First-principles data

1. orthorhombic NbZr3Ga2 (Fmm2, no. 42): HSE12 (remark: doubtful: the average over energy may be far from the value at the Fermi level itself, and can even change the other way) electronic density of states near the Fermi level (within about 0.2 eV) 0.559 states/eV per atom
2. trigonal SrInAlGe2 (P3m1, no. 156): HISS electronic density of states near the Fermi level (within about 0.2 eV) 0.035 states/eV per atom
3. Ga2NAs (R3m), at 12 GPa: SCAN electronic density of states near the Fermi level (within about 0.2 eV) 0.104 states/eV per atom
4. hexagonal W4VN5 (P-6m2, no. 187): PBEsol electronic density of states near the Fermi level (within about 0.2 eV) 0.442 states/eV per atom, arithmetic mean of the Voigt and Reuss shear moduli 194.8 GPa, VRH-averaged elastic modulus E 501.8 GPa, single-crystal elastic constant C11 674.8 GPa, single-crystal elastic constant C12 214.7 GPa, single-crystal elastic constant C13 249.9 GPa